DFT results

Crystal, Symmetry, System, Method, Remark, Result
RbSrMg₄, F4̄3m, -, r2SCAN, -, density 2.214 g/cm³; mean distance to the nearest neighbour 3.464 Å; lattice constant a 9.326 Å; mean distance from the Rb site to its 16 nearest neighbours 3.912 Å
CsSbCl6, R-3, -, PBEsol, -, lowest optical phonon at the zone centre (negative if imaginary) 33.80 cm⁻¹; mean electronic relative permittivity 3.142; long-wavelength refractive index (mean over directions) 1.772; birefringence (extraordinary less ordinary index) 0.039
AlB4N5, I-4, +4.5% biaxial strain in the (001) plane, PBEsol, -, volume 7.1 Å³/atom
BaMgAg₂Te₂F₂, P4mm, -, WC, doubtful: the gap is so narrow that the bands may be crossed or inverted, computed band gap 0.10 eV